First-principles data

compound	space group	case	theory	remark	result
Ga₅Al₃TeSe₇	P3m1	-	HSE06+D3	-	computed smallest direct gap 1.371 eV
Ba₆ScPbO₂	P4/mmm	P4/mmm-ordered, unlike-pair fraction 33%	WC	doubtful: it includes the strain energy of another functional's geometry	energy relative to the Fm-3m order 2.603 meV/atom